DFT results

| formula | space group | method | remark | result |
|---|---|---|---|---|
| α2-Ti3Al (10-10) on tetragonal MnF2 (101) | - | r2SCAN+rVV10 with HSE06 band edges | this method failed a lab check: a barrier's change between two metals on one substrate | electron Schottky barrier 2.26 eV; hole Schottky barrier 2.56 eV |
| P63/mmc WSe2(0001) on R-3m Bi2GeTe4(0001) | - | r2SCAN+rVV10 with HSE06 band edges | - | band offset VBM(WSe2) − VBM(Bi2GeTe4) 0.0903 eV; band offset CBM(WSe2) − CBM(Bi2GeTe4) 1.16 eV |
| a-ZrO2 covered by Mg3Pt | - | r2SCAN with HSE06 band edges | a learned potential made the glass; doubtful | hole Schottky barrier 4.39 eV |
| Fm-3m NaCl(100) on Pca21 Bi2MoO6(110) | - | r2SCAN+rVV10 with HSE06 band edges | - | band offset VBM(NaCl) − VBM(Bi2MoO6) -0.596 eV; band offset CBM(NaCl) − CBM(Bi2MoO6) 3.04 eV |
| Immm V3B4(110) on P42/mnm ZnSb2O6(100) | - | r2SCAN+rVV10 with HSE06 band edges | this method failed a lab check: a barrier's change between two metals on one substrate | electron Schottky barrier -0.382 eV; hole Schottky barrier 3.19 eV |
| cubic Ir (100)/tetragonal Ba2PbO4 (001) interface | - | r2SCAN+rVV10 | - | minimum interfacial distance 2.04 Å; interfacial dipole energy 3.53 eV |
| P-3m1 MgBr2(0001) on R-3m LiRhO2(0001) | - | r2SCAN+rVV10 | - | ideal work of separation 0.260 J m-2; minimum interfacial distance 2.65 Å; interfacial dipole energy 0.129 eV |
| A15 Nb3Te (100)/TiO2 (112) [I41/amd] interface | - | r2SCAN+rVV10 | this method failed a lab check: work of separation | ideal work of separation 2.48 J m-2 |
| TaS2/ML InSe junction | - | r2SCAN+rVV10 | - | ideal work of separation (unrelaxed) 0.250 J m-2; interfacial separation d_int 3.32 Å; work function Φ of the contact 6.14 eV; sheet-induced vacuum level shift -0.301 eV |
| Fm-3m NaBr(100) on Pnma Sb2Se3(101), fit 2 | - | r2SCAN+rVV10 | - | ideal work of separation 0.195 J m-2; minimum interfacial distance 3.12 Å; interfacial dipole energy -0.0835 eV |
| Zr6In2N(100) slab | #225 | r²SCAN | - | surface energy per unit area 1.6 J m-2 |
| Pt3Ge2 | #63 | r²SCAN | - | bulk elastic modulus 188 GPa |